Calculated properties

the gas-phase ligand exchange AlF3 + SiH3N(CH3)2 → Al(N(CH3)2)F2 + SiH3F by collision-limit rate theory on r2SCAN-D4//ωB97X-D3(BJ) (remark: not checked against measurements; no saddle was found, and the real rate may be far lower; the pair may be trapped as a complex) → upper limit to log₁₀ k at 100 °C (high-pressure limit, k in cm³ molecule⁻¹ s⁻¹) -9.9, upper limit to log₁₀ k at 200 °C (high-pressure limit, k in cm³ molecule⁻¹ s⁻¹) -9.9, upper limit to log₁₀ k at 300 °C (high-pressure limit, k in cm³ molecule⁻¹ s⁻¹) -9.9, upper limit to log₁₀ k at 400 °C (high-pressure limit, k in cm³ molecule⁻¹ s⁻¹) -9.9
gas-phase oxidative addition Ir(C2H4)Cp + SiH2Cl2 → Ir(SiH2Cl)(C2H4)CpCl by collision theory for hard spheres 5 Å across (remark: not checked against measurements; no saddle was found, and the real rate may be far lower; one step's saddle wasn't found in DFT; may be far slower at low pressure) → upper limit to log₁₀ k at 100 °C (high-pressure limit, k in cm³ molecule⁻¹ s⁻¹) -9.6, upper limit to log₁₀ k at 200 °C (high-pressure limit, k in cm³ molecule⁻¹ s⁻¹) -9.5, upper limit to log₁₀ k at 300 °C (high-pressure limit, k in cm³ molecule⁻¹ s⁻¹) -9.5, upper limit to log₁₀ k at 400 °C (high-pressure limit, k in cm³ molecule⁻¹ s⁻¹) -9.5
gas-phase reaction Zr(N(CH3)2)4 + HOSiH2OSiH2OH → Zr(OSiH2OSiH2OH)(N(CH3)2)3 + HN(CH3)2, second reactant: a molecular model of a pair of neighbouring silanols; surface modeled: silica by collision theory for hard spheres 5 Å across (remark: not checked against measurements; no saddle was found, and the real rate may be far lower; a proton relay through the neighboring OH wasn't searched, and can be far lower) → upper limit to log₁₀ k at 100 °C (high-pressure limit, k in cm³ molecule⁻¹ s⁻¹) -9.6, upper limit to log₁₀ k at 200 °C (high-pressure limit, k in cm³ molecule⁻¹ s⁻¹) -9.6, upper limit to log₁₀ k at 300 °C (high-pressure limit, k in cm³ molecule⁻¹ s⁻¹) -9.5, upper limit to log₁₀ k at 400 °C (high-pressure limit, k in cm³ molecule⁻¹ s⁻¹) -9.5
the gas-phase protolysis InF3 + CH3OH → In(CH3O)F2 + HF by collision-limit rate theory on PW6B95-D3(BJ)//ωB97X-D3(BJ) (remark: the same calculation in ωB97M-V missed its lab check on rates; no saddle was found, and the real rate may be far lower) → upper limit to log₁₀ k at 100 °C (high-pressure limit, k in cm³ molecule⁻¹ s⁻¹) -12.7, upper limit to log₁₀ k at 200 °C (high-pressure limit, k in cm³ molecule⁻¹ s⁻¹) -12.0, upper limit to log₁₀ k at 300 °C (high-pressure limit, k in cm³ molecule⁻¹ s⁻¹) -11.5, upper limit to log₁₀ k at 400 °C (high-pressure limit, k in cm³ molecule⁻¹ s⁻¹) -11.2